In experiments on SiC (6H, P63mc), the band gap is 2.86 eV (298 K, indirect). 10H-SiC (P3m1, No. 156) was studied in HSE, where its calculated band-gap energy equals 2.90 eV.